When adsorbed OH on Rh(211) bearing 1.7 preadsorbed 1,1,1,5,5,5-hexafluoroacetylacetonate (hfac) groups per nm² (1.78 nm² cell, hfac: hexafluoroacetylacetonate) is calculated with r2SCAN+rVV10//rev-vdW-DF2 (remark: the same calculation in rev-vdW-DF2 missed its lab check on clean surfaces; the layer has a lower arrangement that the search missed; the search may have missed a lower arrangement of the layer; the slab's lower magnetic state isn't used), the reaction energy of formation from gaseous H₂O and gaseous H₂ is -0.70 eV.

When the etch step (*O)SiF3 + HF(g) + HF(g) → *OH + HF(g) + SiF4(g) (HF breaking the last Si-O back bond, with a second HF as the proton's relay; once the site has reacted with 2 HF) on SiO₂ (amorphous, F coverage 4.1 nm⁻²) (Si site, reactant r(Si-F) = 1.56, 1.57, 1.57 Å and r(Si-O) = 1.60 Å, rupture of the 1.60 Å bond, A_cell = 1.45 nm²) is calculated with HSE06-D3(BJ)//r2SCAN+rVV10 with a CCSD(T) cluster correction (remark: r2SCAN+rVV10 missed its lab check on barriers; one patch of a glass that a learned potential made; one site of one small amorphous model; the surface is metastable, as it has a lower form), the E_a (from the adsorbed state) is 1.55 eV, the transition-state energy relative to the separated reactants is 0.66 eV and the backward barrier from the surface-bound products is 1.12 eV.

We ran r2SCAN meta-GGA on a defect-free single crystal of body-centered cubic Mo (uniaxial tensile strain perpendicular to (332) at 0 K, no Poisson contraction or shear, minimal cell precluding slip, positive in tension) and found that its normal stress at 0% elongation is -0.1 GPa, its normal stress at 3% elongation is 11.0 GPa, its normal stress at 6% elongation is 19.7 GPa, its normal stress at 9% elongation is 26.4 GPa, its normal stress at 12% elongation is 31.5 GPa and its normal stress at 15% elongation is 35.4 GPa.

When a Zn atom (bonded to 4 O; 2.46 Å from the defect) at interstitial H (charge +1; as a hydroxyl; nearest metals Zn at 2.4 Å, Zn at 2.5 Å, Ga at 2.6 Å, Zn at 2.7 Å and Ga at 3.4 Å) in a-GaZnO (Ga:Zn = 1:2) is calculated with r2SCAN meta-GGA (remark: such values missed their lab check; a learned potential made the glass; includes a lasting rearrangement of the glass), the electric quadrupole interaction constant C_Q(⁶⁷Zn) is 29.8 MHz and the EFG tensor asymmetry is 0.57.

When the sixth transition state in the aqueous cleavage of the Si-N bond of Si(OSiH3)(NH2)2-NHSiH3 (a cluster model of silicon oxynitride) by water (helped by NH3) (3 further explicit waters, etchant at 1 mol/L, associative path; at this point: Si-N breaks) is calculated with B3LYP-D4/C-PCM, the Si–N_LG distance (LG: leaving group) is 2.428 angstrom and the imaginary frequency magnitude is 132 cm-1.

When a substrate-free ZrO₂ film 6 cation layers thick, cut parallel to the (1̄11) plane of the monoclinic P21/c crystal (2 × 1 lateral supercell, no passivation, La_Zr ×2 and V_O ×1 per 89 Å² cell, dopants in the mid-slab layers) is calculated with one-shot HSE06 on r2SCAN+rVV10 orbitals and geometries (remark: not checked against measurements), the La solution energy with hexagonal La₂O₃ as reactant and monoclinic ZrO₂ as product is 0.959 eV per La.

We ran LC-ωPBE-D3(BJ)/SMD//B3LYP-D4 on the aqueous cleavage of the Si-O bond of SiF-O at a corner of the cage Si4O6, whose other corners bear H (a cluster model of SiO2) by water (helped by H3PO4) (3 further explicit waters, etchant at 1 mol/L, associative path) (remark: this method missed its lab check) and found that its effective activation Gibbs energy at 25 °C (maximum rise above the lowest preceding minimum, reactants included) is 33.8 kJ/mol and its base-10 logarithm of the per-bond Eyring rate in s⁻¹ at 25 °C and an etchant concentration of 1 mol L⁻¹ is 6.9.

We ran r2SCAN+rVV10 on one Cl2 molecule in carbon-doped oxide (SiCOH) with one CH3 per Si (amorphous Si₂₂C₂₂O₃₃H₆₆ model) (most stable site in a single supercell, center 2.36 Å from the nearest unperturbed host atom, shortest guest–host distance d(Cl–H) = 2.66 Å) (remark: not checked against measurements; the glass is a bond-switching model; for the intact gas, which may also react with the glass) and found that its E_sol (vs. free gas, < 0 if bound) is -0.50 eV and its zero-point energy (ZPE) contribution to the energy of solution is 0.02 eV.

When an ordered monolayer of the amine C8H19N (R-NH2 → RNH2*, R = octyl) on adsorbate-free monoclinic ZrO₂(001) surface is calculated with optB88-vdW on rev-vdW-DF2 geometries (remark: this kind of calculation missed its lab check; at one density or more, includes a rearrangement of the surface), the packing density with the lower energy per molecule (2.48 vs. 3.73) is 2.48 molecules/nm².

We ran RPBE on cadmium sulfide (P6₃mc, #186) (WZ, (0001)[11̄00] shear loading, other σ_ij = 0) (remark: the same calculation in r2SCAN missed its lab check) and found that its ideal shear strength τ_max (first peak of true stress vs. strain) is 3.23 GPa.

When an O atom (bonded to 1 Ga and 2 Zn; 3.90 Å from the defect) at an O vacancy (charge +2; the missing O was bonded to 2 Ga and 1 Zn; nearest metals Ga at 1.9 Å, Zn at 2.6 Å, Ga at 2.6 Å, Ga at 3.3 Å and Zn at 3.4 Å) in In-Ga-Zn oxide (amorphous, 1:3:2 metal atomic ratio) is calculated with r2SCAN meta-GGA (remark: not checked against measurements; a learned potential made the glass; without the cell's charged background, about 0.2 eV higher per unit of positive charge; with the core hole its sign may differ), the O 1s BE shift (initial state only) vs. mean O BE of the defect-free film is 0.28 eV and the O 1s binding energy shift in the initial-state approximation, relative to the same atom without the defect is -0.01 eV.

When the S_{N}–Li_{Al} complex in aluminum nitride (charge +1, spin 1, about Cs symmetry, nucleus: Li with 4 N at 1.87 to 2.34 Å, 1 S at 2.27 Å and 1 Al at 2.55 Å, part of the defect, 2.1 Å from the atom with the most spin) is calculated with HSE06 hybrid DFT, the ⁷Li isotropic hyperfine coupling constant is 10.1 MHz, the anisotropic ⁷Li hyperfine constant b (A∥ = a + 2b) is 2.04 MHz, the C_Q(⁷Li) is 0.31 MHz, the asymmetry parameter of the electric-field-gradient (EFG) tensor is 0.06, the N↑ − N↓ in the atom's Voronoi cell is 0.063 electrons and the local s-channel spin population (PAW-sphere projection) is 0.002 electrons.

We ran LAK on r2SCAN geometries on Bi-doped 4H-SiC (P6₃mc, 0.781% of Si sites substituted, 3.8×10²⁰ cm⁻³) (periodically repeated neutral dopants, k site coordinated by 4 C, r2SCAN lattice constants of the pristine host, site symmetry 3m, no SOC) (remark: not checked against measurements; another form is close in energy, and other methods may prefer it) and found that its magnetic moment per dopant atom is 0.93 μ_B, its local magnetic moment of Bi is 0.15 μ_B and its magnetic moment on the atoms neighboring Bi is 0.33 μ_B.

We ran r2SCAN+rVV10//rev-vdW-DF2 on the reaction [Cu(iPr-amd)]2(g) → 2 Cu(s) + 15/2 C(s) + 2 N2(g) + 17/2 CH4(g) (iPr-amd: N,N'-diisopropylacetamidinate) (remark: this method missed its lab check, putting depositions too far uphill) and found that its reaction energy (electronic) is -4.18 eV, its Gibbs free energy change at 200 °C for gaseous reactants and products each at 1 bar is -11.29 eV, its Gibbs free energy change at 300 °C for gaseous reactants and products each at 1 bar is -12.59 eV and its Gibbs free energy change at 400 °C for gaseous reactants and products each at 1 bar is -13.87 eV.

We ran DD-r2SCAN on V_{O} in wurtzite beryllium oxide (total magnetic moment 0 μB for q = -2 and 1 μB for q = -3) (remark: a lower electronic state was found; one charge is never the lowest (negative U); such values missed their lab check) and found that its vertical transition energy for radiative electron capture, initial charge state -2 is 0.14 eV, its E_abs for electron photoemission to the conduction band from q = -3 (vertical) is 3.98 eV, its E_em for hole capture at q = -3 (vertical, if radiative) is 7.73 eV and its vertical hole photoionization energy of the defect in charge state -2 is 11.57 eV.

When MeCpH(ads) → MeCp(ads) + H(ads) on Ir(100) (MeCpH: 1-methylcyclopentadiene) is calculated with RPBE//rev-vdW-DF2 (remark: not checked against measurements), the ΔE_rxn (species adsorbed separately) is -0.66 eV.